First-principles data

[PBEsol ΔSCF on r²SCAN+rVV10 geometries] Ir(111) (clean surface), surface Ir atom (bonded to 9 Ir, and to N of the adsorbate; 0.1 Å above the adsorbate-free surface's top heavy atom) beside intact adsorbed aniline, coverage 0.98 per nm² (remark: its lab check passed, but had no case like this): BE(Ir 4f7/2) relative to the Fermi edge with single-line experimental calibration = 60.65 eV, Ir 4f7/2 binding energy shift relative to the substrate peak = -0.16 eV